crystal	symmetry	case	theory	result
FeHo6Sb2	No. 189	-	r2SCAN+rVV10	interband imaginary permittivity ε″ at 3 eV 12; interband imaginary permittivity ε″ at 5 eV 8.4
Cr9Ta4	No. 166	-	r2SCAN	elastic stiffness constant C11 350 GPa; elastic stiffness constant C12 161 GPa; elastic stiffness constant C13 144 GPa; elastic stiffness constant C33 391 GPa; elastic stiffness constant C44 80.8 GPa; elastic stiffness constant C14 1.8 GPa
GeLa2Zn5	No. 63	-	r2SCAN	first-neighbor distance r(Zn–Ge) 2.52 Å; nearest-neighbour Zn–Zn distance 2.52 Å; first-neighbor distance r(La–Zn) 3.14 Å
Cl6Rb2SnTl2	No. 12	Sn-119 Mossbauer data	r2SCAN+rVV10	Sn isomer shift relative to CaSnO3 or SnO2 4.34 mm/s; quadrupolar splitting for Sn -0.06 mm/s; principal EFG component Vzz at the Sn site 0.67 ×10²¹ V/m²; quadrupole asymmetry parameter for tin 0.94
Fe2MoV5	No. 139	-	r2SCAN	V/N 13.1 A^3/atom
MoPdTa6	No. 139	-	r2SCAN	abs(CQ) for Pd 34.8 MHz; position of the highest-frequency peak in the palladium NQR spectrum 10.4 MHz
PbS4Tm2	No. 62	-	r2SCAN	principal EFG component Vzz at the Pb site -3.37 ×10²¹ V/m²; quadrupole asymmetry parameter for lead 0.91
Ag5Mg2Zn5	No. 12	-	r2SCAN	Ag 4d PDOS per atom integrated over occupied states 9.9; occupied Ag 4d band center relative to the Fermi level -5.49 eV; Zn 3d PDOS per atom integrated over occupied states 10; occupied Zn 3d band center relative to the Fermi level -7.83 eV